CaTi(BO₃)₂ in R3̄, no. 148, (101̄4) surface, on: cation by r2SCAN meta-GGA → NH₃ adsorption energy at a metal or metalloid cation site -1.20 eV
Ag₈PbMg₁₆ZnGa₆S₃₂ in P4̄2m, no. 111, (101) surface by r2SCAN meta-GGA (remark: may be polar) → E_surf 0.6 J/m²
Ti₃O (titanium oxide) in P6₃/mmc, no. 194 by r2SCAN meta-GGA → total magnetic moment per atom 0.0 μB per atom
Ni9Au2O13 in Cm by r2SCAN meta-GGA (remark: the magnetic order is undecided) → max. atomic moment 1.56 μ_B, net magnetization 0.04 T, abs(P(E_F)) 33 %, energy change from FM to the most stable non-FM ordering -53 meV per magnetic atom
BaRu₂Sb₂ (barium ruthenium antimonide) in I4/mmm, no. 139 by r2SCAN+rVV10 → cell volume per atom 24 Å³/atom
Sn₃S₄ (tin sulfide) in P2₁/c, no. 14 by HSE06+D3 → total magnetic moment per atom 0.0 μB per atom
LaNb3O9 in C2/m by DFT (PBEsol) → compression modulus 186 GPa
CaAl₂S₄ (calcium aluminum sulfide) in Pnma, no. 62, (211) surface by r2SCAN meta-GGA → E_surf 0.6 J/m²
Ni₃In₂Se (nickel indium selenide) in R3̄m, no. 166, (0001) surface by the study of adsorption in HSE06 (starting from r2SCAN's structures) → HSE06 adsorption energy of H -0.62 eV, HSE06 adsorption energy of S -1.11 eV, HSE06 adsorption energy of H relative to that of S 0.49 eV
intermetallic Mo₃Zn in Pm3̄n, no. 223, (221) surface by r2SCAN meta-GGA → work function 4.2 eV
Pb₂ZrTiO₈ (lead zirconium titanium oxide) in P2/c, no. 13, (010) surface by band alignment in G0W0 (on r2SCAN's bands) (remark: about 0.3 eV more on a face of like energy) → G0W0 ionization potential 8.09 eV, E_vac − E_CBM (G0W0, most stable face) 4.85 eV
Cs₂SnTeS₄ in I4/mcm, no. 140 by r2SCAN+rVV10 → crystallographic density D_x 4.35 g/cm³, formation energy with respect to competing phases 32 meV/atom, cohesive energy 3.33 eV atom⁻¹